{"formula": "GeP2", "sg": "Pa-3", "case": "at 4 GPa", "xc": "r2SCAN meta-GGA", "DOS within ~0.4 eV of EF [states/eV per atom]": 0.201}
{"formula": "Ti2TaIr", "sg": "P42/mmc, No. 131", "xc": "HSE06 hybrid DFT", "calculated bandgap [eV]": 0.00}
{"formula": "BaSrZnSeO6", "sg": "F-43m, No. 216", "xc": "HSE06 hybrid DFT", "remark": "doubtful: the cell and its end members may not have kept one structure", "energy relative to the composition-weighted average of Ba2ZnSeO6 and Sr2ZnSeO6 in their Fm-3m forms [meV per atom]": 9.679}
{"formula": "HfTa2NbC4", "sg": "Pmmm, No. 47", "case": "same cell size and shape as VTa2NbC4", "xc": "HSE06 hybrid DFT", "DOS within ~0.2 eV of EF [states/eV per atom]": 0.250}
{"formula": "Sr2Pd2Ag", "sg": "Immm, No. 71", "case": "+0.75% shear deformation between [010] and [100]", "xc": "r2SCAN meta-GGA", "softest optical mode frequency at q = 0 (negative if unstable) [cm-1]": 70.95}
{"formula": "BaCuInSn2", "sg": "Imm2, No. 44", "xc": "r2SCAN meta-GGA", "DOS within ~0.2 eV of EF [states/eV per atom]": 0.277, "orientationally averaged unscreened plasma frequency [eV]": 3.944, "product of resistivity and electron mean free path, averaged over directions [10⁻¹⁶ Ω m²]": 24.94}
{"formula": "WTaNbAl9", "sg": "Fmm2, No. 42", "xc": "r2SCAN+SOC", "formation energy from the elements [eV/atom]": -0.32}
{"formula": "ordered Ga0.25In0.75N", "sg": "Pmn21, No. 31", "xc": "GGA-PBEsol", "volume per atom [Å^3/atom]": 14.3}
{"formula": "CsLiZnSe2", "sg": "I-4m2, No. 119", "xc": "HSE06 hybrid DFT", "calculated lowest direct band-gap energy E_dir [eV]": 2.994}
{"formula": "CrGa2Se4", "sg": "P-3m1, No. 164", "case": "same cell size and shape as CrGa2S4", "xc": "rVV10", "DOS within ~0.2 eV of EF [states/eV per atom]": 0.511, "spin polarisation of the electronic states near the Fermi level [%]": 9.29, "largest local magnetic moment (spin contribution) [μ_B]": 2.787}
{"formula": "Pb4Cd2S3Se3", "sg": "C2/m", "xc": "mTASK", "hole conductivity effective mass (directional harmonic mean) [mₑ]": 0.318}
{"formula": "Ag3AuS2", "sg": "R32", "xc": "GGA-PBEsol", "formation energy from the elements [eV/atom]": -0.02}
{"formula": "LaNiB2", "sg": "Amm2", "xc": "HSE06 hybrid DFT", "DOS within ~0.4 eV of EF [states/eV per atom]": 0.376, "VRH shear modulus G [GPa]": 52.73, "Hill-averaged Young's modulus [GPa]": 137.9, "maximum phonon frequency at Γ (simulation cell) [cm-1]": 1030, "Poisson's ratio (Voigt–Reuss–Hill average)": 0.307, "longitudinal sound velocity vl (polycrystalline) [km/s]": 5.650}
{"formula": "BaCa2Mg", "sg": "P4/mmm, No. 123", "xc": "GGA-PBEsol", "resistivity ρ at 300 K [μΩ-cm]": 57.7}
{"formula": "Ca2ScTaO6", "sg": "I4/m", "xc": "r2SCAN meta-GGA", "volume per atom [Å^3/atom]": 12.3}
{"formula": "ordered ZnS0.25Se0.5Te0.25", "sg": "I-42m, No. 121", "case": "-1% axial strain in the [001] direction", "xc": "r2SCAN+rVV10+SOC", "volume per atom [Å^3/atom]": 22.9}